r2SCAN ΔSCF on HSE06 geometries gives a Zr atom (bonded to 6 O at 2.07 to 2.59 Å; 2.0 Å from the defect's centre; 6.1 Å into the orthorhombic Hf0.5Zr0.5O2 from the interface) at an O vacancy (charge -2; 4.5 Å into the orthorhombic Hf0.5Zr0.5O2 from the interface) in a stack of orthorhombic Hf0.5Zr0.5O2(100) on amorphous SiO2 (remark: atoms' shifts narrowly missed their lab check; one small model of the interface; the alloy is an ordered stand-in) a defect-induced shift in the Zr 3d binding energy of the same atom of -2.31 eV.